Q: What does DFT-PBEsol give for the (001) surface of TiTa2Ge3Si3 [C2] (20.0 Å film)?
A: The E_vac − EF is 4.26 eV.

Task: estimate the DFT-HSE06 result for the (001) facet of tetragonal NbNi4P2 [P4_2/mnm] (8.8 Å thick film).
Answer: E_vac − EF 4.70 eV

Task: estimate the DFT-HSE06 result for a slab model of the (10-10) surface of AlAs2Zr6 (thickness t ≈ 13 Å (ordered-cell indices), Ti substitution at the outermost Zr sites).
Answer: E_vac − EF 3.53 eV

Task: estimate the HSE03 result for the (11-20) surface of Ca5ZnPb3 [P63/mcm] (9.4 Å film).
Answer: E_vac − EF 3.42 eV

Q: What does HSE03 give for a (010) film of Pd3Te2 (about 11 Å thick, with S for the outermost Te)?
A: The E_vac − EF is 5.11 eV.

Task: estimate the HISS result for the (100) surface of Sc2In3 [P4/m] (3.5 Å film).
Answer: E_vac − EF 3.87 eV

Task: estimate the DFT-HSE06 result for a (10-10) film of YNi2Ge (about 10 Å thick (on the ordered crystal's own axes)).
Answer: E_vac − EF 3.35 eV

Q: What does DFT-r2SCAN give for the (100) facet of monoclinic Ag2AuIn2Pd2 [C2/m] (9.1 Å thick film)?
A: The E_vac − EF is 4.16 eV.

Task: estimate the DFT-PBEsol result for the (10-10) facet of hexagonal Al3CuGe2Mg3 [P-62m] (11.6 Å thick film).
Answer: E_vac − EF 3.86 eV

Q: What does DFT-PBEsol give for the (11-20) facet of rhombohedral AgTe6Ti3 [R-3] (9.8 Å thick film)?
A: The E_vac − EF is 5.00 eV.

Q: What does DFT-r2SCAN give for the (100) facet of orthorhombic CuPd2Zr [Pmmn] (9.1 Å thick film)?
A: The E_vac − EF is 4.35 eV.

Q: What does DFT (LDA) give for the (010) surface of PtPdTe2Se2 [P21/c] (13.0 Å film)?
A: The E_vac − EF is 5.12 eV.

Task: estimate the DFT-r2SCAN result for the (110) facet of tetragonal AlCrFe2 [P4/mmm] (5.9 Å thick film) (remark: doubtful: the run may have ended in a false, metastable or unconverged electronic or spin state).
Answer: E_vac − EF 4.29 eV

Q: What does DFT (LDA) give for the (100) facet of tetragonal BiLaY [P4/nmm] (11.5 Å thick film)?
A: The E_vac − EF is 3.36 eV.

Q: What does DFT-HSE06 give for Cl at the Se position (Cl_{Se}) (site 2 of 10) in a sheet of Hf3Se10TiZr (1 of 20 replaced) (remark: doubtful: a missing or small moment may come from starting with too little spin, or none)?
A: The E_vac − EF is 4.89 eV.

Task: estimate the SG4 result for the (11-20) surface of Zr4C2SbS [P-6m2] (8.5 Å film).
Answer: E_vac − EF 3.48 eV

Q: What does DFT-HSE06 give for a slab model of the (111) surface of BCr2Pt6 (thickness t ≈ 14 Å (ordered-cell indices), Mo substitution at the outermost Cr sites)?
A: The E_vac − EF is 5.56 eV.

Q: What does DFT-PBEsol give for the (110) facet of tetragonal AuNi2Pt3 [P4/mmm] (5.8 Å thick film)?
A: The E_vac − EF is 5.50 eV.

Task: estimate the DFT-HSE06 result for the (0001) facet of hexagonal Pd3V [P6_3/mmc] (6.6 Å thick film) (remark: doubtful: the cells may be in different spin or electronic states, so their differences needn't come from the stated change).
Answer: E_vac − EF 4.64 eV

Task: estimate the DFT-HSE06 result for the (11-20) facet of rhombohedral Ba4GeSi [R-3m] (8.3 Å thick film).
Answer: E_vac − EF 2.64 eV

Task: estimate the OFR2 result for the (10-10) facet of trigonal AlInPt4Y2 [P-3m1] (11.5 Å thick film).
Answer: E_vac − EF 3.69 eV

Q: What does HSE12 give for the (100) facet of tetragonal BC2LaY [I4mm] (5.6 Å thick film) (remark: doubtful: the cell's symmetry or starting geometry may have kept it from a lower structure)?
A: The E_vac − EF is 3.89 eV.

Q: What does BEEF-vdW give for the (100) surface of Rh3Pt [I4/mmm] (3.8 Å film)?
A: The E_vac − EF is 5.54 eV.

Task: estimate the HSE06+D3(BJ) result for a 2D sheet of hexagonal GaNi3Te2 [P6_3/mmc] (1-layer-thick film).
Answer: E_vac − EF 4.48 eV